| Crystal | System | Functional | Remark | Result |
|---|---|---|---|---|
| amorphous SiO2 with 4.1 OH per nm² | trichloro(cyclopentadienyl)hafnium adsorbed on a full inhibitor layer of (dimethylamino)trimethylsilane (bound by SiMe3(NMe2) + H* → SiC3H9* + C2H7N; 2.8 per nm²), less one molecule per cell,, 1.45 nm² cell | transition-state theory on r2SCAN+rVV10 | not checked against measurements; one patch of a glass that a learned potential made; the slab has a lower form; with estimated vibrations | Arrhenius E_des for intact molecular desorption at 250 °C 0.63 eV; base-10 logarithm of the Arrhenius A factor for non-dissociative desorption in s⁻¹ at 250 °C 17.8; lg(k_des/s⁻¹), molecular desorption, T = 150 °C 10.2; lg(k_des/s⁻¹), molecular desorption, T = 250 °C 11.7; lg(k_des/s⁻¹), molecular desorption, T = 350 °C 12.6 |
| bare Cu(111) | bis(ethylcyclopentadienyl)ruthenium adsorbed on a full inhibitor layer of acetylacetone (enol) (bound by Hacac → C5H7O2* + ½ H2; 2.7 per nm²), less one molecule per cell,, 1.48 nm² cell | transition-state theory on rev-vdW-DF2//r2SCAN+rVV10 | not checked against measurements; the inhibitors move aside, over an unknown barrier; with estimated vibrations | Arrhenius E_des for intact molecular desorption at 250 °C 0.67 eV; lg(k_des/s⁻¹), molecular desorption, T = 150 °C 10.3; lg(k_des/s⁻¹), molecular desorption, T = 250 °C 11.8; lg(k_des/s⁻¹), molecular desorption, T = 350 °C 12.8 |
| amorphous Si3N4 with 4.3×10¹⁴ cm⁻² NH2 and 4.3×10¹⁴ cm⁻² NH | HfCl4 adsorbed on a full inhibitor layer of benzoic acid (bound by PhCOOH + NH2* → C7H5O2* + NH3; 4.3 per nm²), less one molecule per cell,, 1.16 nm² periodic slab model | transition-state theory on HSE06-D3(BJ)//r2SCAN+rVV10 | not checked against measurements; one patch of a glass that a learned potential made; the slab has a lower form; with estimated vibrations | Arrhenius E_des for intact molecular desorption at 250 °C 0.65 eV; lg(k_des/s⁻¹), molecular desorption, T = 150 °C 8.7; lg(k_des/s⁻¹), molecular desorption, T = 250 °C 10.2; lg(k_des/s⁻¹), molecular desorption, T = 350 °C 11.2 |
| a-InGaZnO4 (6.9 OH/nm²) | tricarbonyl(trimethylenemethane)ruthenium adsorbed on a full inhibitor layer of (dimethylamino)trimethylsilane (bound by SiMe3(NMe2) + H* → SiC3H9* + C2H7N; 3.4 per nm²), less one molecule per cell,, 1.16 nm² periodic slab model | transition-state theory on r2SCAN+rVV10 | not checked against measurements; one patch of a glass that a learned potential made; the slab has a lower form; with estimated vibrations | Arrhenius E_des for intact molecular desorption at 250 °C 0.49 eV; base-10 logarithm of the Arrhenius A factor for non-dissociative desorption in s⁻¹ at 250 °C 17.6; lg(k_des/s⁻¹), molecular desorption, T = 150 °C 11.6; lg(k_des/s⁻¹), molecular desorption, T = 250 °C 12.8 |
| clean (110) facet of W | tetrakis(dimethylamido)hafnium adsorbed on a full inhibitor layer of aniline (bound by aniline → C6H6N* + ½ H2; 2.0 per nm²), less one molecule per cell,, 1.48 nm² periodic slab model | transition-state theory on rev-vdW-DF2//r2SCAN+rVV10 | not checked against measurements; with estimated vibrations | Arrhenius E_des for intact molecular desorption at 250 °C 2.11 eV; lg(k_des/s⁻¹), molecular desorption, T = 150 °C -1.4; lg(k_des/s⁻¹), molecular desorption, T = 250 °C 3.4; lg(k_des/s⁻¹), molecular desorption, T = 350 °C 6.6 |
| a-Al2O3 (7.2 OH/nm²) | MoO2Cl2 adsorbed on a full inhibitor layer of tris(dimethylamino)(methyl)silane (bound by SiMe(NMe2)3 + H* → SiC5H15N2* + C2H7N; 1.8 per nm²), 1.11 nm² periodic slab model | transition-state theory on optB88-vdW//r2SCAN+rVV10 | not checked against measurements; one patch of a glass that a learned potential made; the slab has a lower form; with estimated vibrations | Arrhenius E_des for intact molecular desorption at 400 °C 1.24 eV; lg(k_des/s⁻¹), molecular desorption, T = 250 °C 6.1; lg(k_des/s⁻¹), molecular desorption, T = 400 °C 8.8; lg(k_des/s⁻¹), molecular desorption, T = 550 °C 10.4 |
| bare Ru(0001) | tricarbonyl(2,3-dimethylbutadiene)ruthenium adsorbed on a full inhibitor layer of aniline (bound by aniline → C6H6N* + ½ H2; 1.9 per nm²), less one molecule per cell,, 1.57 nm² cell | transition-state theory on r2SCAN+rVV10 | not checked against measurements; with estimated vibrations | Arrhenius E_des for intact molecular desorption at 250 °C 4.32 eV; base-10 logarithm of the Arrhenius A factor for non-dissociative desorption in s⁻¹ at 250 °C 19.8; lg(k_des/s⁻¹), molecular desorption, T = 150 °C -31.7; lg(k_des/s⁻¹), molecular desorption, T = 250 °C -21.9; lg(k_des/s⁻¹), molecular desorption, T = 350 °C -15.2 |
| bare Mo(110) | MoCl5 adsorbed on a full inhibitor layer of imidazole (bound by imidazole → C3H3N2* + ½ H2; 5.9 per nm²), less one molecule per cell,, 1.54 nm² cell | transition-state theory on optB88-vdW//r2SCAN+rVV10 | not checked against measurements; each molecule is taken to wait as the bound ion; the adsorbed precursor is ionized, so this holds only at about one per cell; with estimated vibrations | Arrhenius E_des for intact molecular desorption at 400 °C 3.65 eV; lg(k_des/s⁻¹), molecular desorption, T = 250 °C -18.3; lg(k_des/s⁻¹), molecular desorption, T = 400 °C -10.5; lg(k_des/s⁻¹), molecular desorption, T = 550 °C -5.5 |
| amorphous Ta2O5 with 4.7 OH per nm² | MoO2Cl2 adsorbed on a full inhibitor layer of ethanol (bound by EtOH + OH* → C2H5O* + H2O; 4.7 per nm²), less one molecule per cell,, 1.27 nm² cell | transition-state theory on rev-vdW-DF2//r2SCAN+rVV10 | not checked against measurements; one patch of a glass that a learned potential made; the slab has a lower form; with estimated vibrations | Arrhenius E_des for intact molecular desorption at 400 °C 0.88 eV; lg(k_des/s⁻¹), molecular desorption, T = 250 °C 10.3; lg(k_des/s⁻¹), molecular desorption, T = 400 °C 12.2 |
| m-ZrO2(-111) hydroxylated with 4.5 bridging OH nm⁻² | HfCl4 adsorbed on a full inhibitor layer of trimethoxy(propyl)silane (bound by Si(nPr)(OMe)3 + H* → SiC5H13O2* + CH4O; 2.3 per nm²), less one molecule per cell,, 1.33 nm² periodic slab model | transition-state theory on optB88-vdW//r2SCAN+rVV10 | not checked against measurements; with estimated vibrations | Arrhenius E_des for intact molecular desorption at 250 °C 2.93 eV; lg(k_des/s⁻¹), molecular desorption, T = 150 °C -17.6; lg(k_des/s⁻¹), molecular desorption, T = 250 °C -10.9; lg(k_des/s⁻¹), molecular desorption, T = 350 °C -6.4 |
| a-HfO2 (6.7 OH/nm²) | methoxytrimethylsilane adsorbed, 1.19 nm² periodic slab model | transition-state theory on optB88-vdW//r2SCAN+rVV10 | not checked against measurements; one patch of a glass that a learned potential made | Arrhenius E_des for intact molecular desorption at 250 °C 1.21 eV; lg(k_des/s⁻¹), molecular desorption, T = 150 °C 4.4; lg(k_des/s⁻¹), molecular desorption, T = 250 °C 7.2; lg(k_des/s⁻¹), molecular desorption, T = 350 °C 9.0; lg(k_des/s⁻¹), molecular desorption, T = 450 °C 10.3 |
| a-TiO2 (4.1 OH/nm²) | H2 adsorbed on a full inhibitor layer of aniline (bound by aniline + OH* → C6H6N* + H2O; 2.7 per nm²), 1.46 nm² periodic slab model | transition-state theory on HSE06-D3(BJ)//r2SCAN+rVV10 | r2SCAN+rVV10 missed its lab check on layers' densities and losses; one patch of a glass that a learned potential made | Arrhenius E_des for intact molecular desorption at 250 °C 0.08 eV; lg(k_des/s⁻¹), molecular desorption, T = 150 °C 12.3; lg(k_des/s⁻¹), molecular desorption, T = 250 °C 12.5; lg(k_des/s⁻¹), molecular desorption, T = 350 °C 12.6; lg(k_des/s⁻¹), molecular desorption, T = 450 °C 12.6 |